Compound; Space group; System; Theory; Remark; Result
UCoP2; P4/nmm; +3% uniaxial strain along [001]; DFT-r2SCAN; -; net magnetization 0.66 μ_B/atom
RbLi2AsCl6; R-3; -; SevenNet-l3i5 (machine-learned potential); -; minimum optical phonon frequency ω_min at the Γ point (imaginary modes negative) 43.19 cm-1
AuH4WNTe4; I-4; -; HSE06+D3; -; cell volume per atom 21.2 Å³/atom
Cr3Zn; Cmmm; -; DFT-PBEsol; -; cell volume per atom 11.7 Å³/atom
Sc2S3; Fddd; -0.8% uniaxial strain parallel to [001]; SevenNet-l3i5 (machine-learned potential); -; cell volume per atom 21.4 Å³/atom
Ba4Ga3Pb; Pmm2; -; DFT-r2SCAN; -; cell volume per atom 37.2 Å³/atom
Mg4Ta4FeRu3Ni4; P-43m; -; DFT (LDA); -; density of states within about 0.4 eV of the Fermi energy 0.681 states/eV per atom
K2TaNbO6; Cm; -1% uniaxial strain parallel to [001]; r2SCAN+D3(BJ)-ATM; -; effective mass of electrons 0.49 m₀
Pb2Sn2S3Te; Pmm2; -2.4% uniaxial strain parallel to [100]; DFT-r2SCAN; -; "a 4.149 angstrom; lattice parameter b 6.077 angstrom; cell parameter along the c axis 8.854 angstrom; calculated density 6.513 g/cm^3; mean nearest-neighbor separation 2.858 angstrom; minimum first-shell distance around Sn 2.745 angstrom"
ZrNbI6; P-31m; -; r2SCAN+D3(BJ); doubtful: a missing or small moment may come from starting with too little spin, or none; density of states within about 0.2 eV of the Fermi energy 0.930 states/eV per atom
BaMnBi2O8; C2/m; -; DFT-HSE06; -; highest spin magnetic moment among all atomic sites 2.929 Bohr magnetons
HfZr3Ni2Ge2Si2; Cm; (010)-plane biaxial strain: -4.5%; DFT-r2SCAN; -; cell volume per atom 15.4 Å³/atom